* PtPd2CuO6 in Cmmm: r²SCAN+U lightness in the CIE L*a*b* color space 71, CIELAB a* -1, b* -4, chroma C* 4
* SrCaGaGe in Amm2: r²SCAN lightness in the CIE L*a*b* color space 72, CIELAB a* 3, b* 0.00, chroma C* 3
* V5W4Ru in P4/mmm: r²SCAN lightness in the CIE L*a*b* color space 80, CIELAB a* 1, b* 1, chroma C* 1
* Zn3Ag in P-6m2: r²SCAN lightness in the CIE L*a*b* color space 89, CIELAB a* 0.00, b* 1, chroma C* 1
* SrCaNi2 in Amm2: r²SCAN lightness in the CIE L*a*b* color space 75, CIELAB a* 0.00, b* -3, chroma C* 3
* Ga7MgLa2 in P-4m2: r²SCAN lightness in the CIE L*a*b* color space 82, CIELAB a* 0.00, b* -1, chroma C* 1
* NiB in P2_12_12_1: r²SCAN lightness in the CIE L*a*b* color space 77, CIELAB a* -1, b* 4, chroma C* 4
* IrPrP in I4_1md: r²SCAN lightness in the CIE L*a*b* color space 76, CIELAB a* -2, b* 3, chroma C* 4